{"formula": "LuScO3", "sg": "P21/m", "xc": "r2SCAN+rVV10", "E_form [eV/atom]": -3.8}
{"formula": "LuSc3N2O3", "sg": "Cm", "xc": "r2SCAN", "remark": "doubtful", "harmonic average of the effective mass of holes over crystal directions [m0]": 3.106}